DFT results

AlZnMgCuS4 in No. 82 | optB88-vdW | V/N: 20.2 A^3/atom
ZnKRbO2 in No. 107 | r²SCAN | V/N: 21.7 A^3/atom